With r²SCAN, we obtain for Se-doped 4H-SiC (P6₃mc, 1.56% of C sites substituted, 7.6×10²⁰ cm⁻³) (periodic array of neutral dopants, site beside 4 Si (hexagonal), at the undoped r2SCAN lattice, second-lowest competing form, moved to the site beside 4 Si (quasi-cubic), site symmetry m) (remark: not checked against measurements) an energy relative to the preferred form with site symmetry m of 0.22 eV, an avg. NN bond length at the Se atom of 2.298 Å, a smallest interatomic separation between Se and its nearest neighbors (NN) of 2.240 Å, a max. Se NN distance of 2.468 Å and a magnitude of the Se off-centring from the lattice site of 0.12 Å. With r2SCAN+rVV10, we obtain for 2H-WS2 (P63/mmc) with F on 1% of the S sites (3.7×10²⁰ cm⁻³) (bulk layered crystal, periodic array of neutral dopants, at the undoped r2SCAN+rVV10 lattice, a competing form, site symmetry 3m) (remark: not checked against measurements) an energy relative to the preferred form with site symmetry m of 0.24 eV, an avg. NN bond length at the F atom of 2.300 Å, a magnitude of the F off-centring from the lattice site of 0.18 Å and a magnetic moment per dopant atom of 1 Bohr magnetons. Calculations on Cl-doped 2H-MoS2 (P63/mmc) with 2.08% of S sites substituted (7.7×10²⁰ cm⁻³) (bulk layered crystal, periodic array of neutral dopants, at the undoped r2SCAN+rVV10 lattice, a competing form, site symmetry 3m) with r2SCAN+rVV10 (remark: not checked against measurements) yield an energy relative to the preferred form with site symmetry m of 0.05 eV, an avg. NN bond length at the Cl atom of 2.519 Å, a magnitude of the Cl off-centring from the lattice site of 0.12 Å and a magnetic moment per dopant atom of 0.81 Bohr magnetons. With r²SCAN, we obtain for Ta-doped β-Ga2O3 (C2/m, 8.33% of Ga sites substituted, 3.2×10²¹ cm⁻³) (periodic array of neutral dopants, site beside 6 O, at the undoped r2SCAN lattice, a competing form, moved to the site beside 4 O, site symmetry m) (remark: not checked against measurements) an energy relative to the preferred form with site symmetry m of 0.85 eV, an avg. NN bond length at the Ta atom of 1.963 Å, a smallest interatomic separation between Ta and its nearest neighbors (NN) of 1.854 Å, a max. Ta NN distance of 2.056 Å and a magnitude of the Ta off-centring from the lattice site of 0.37 Å.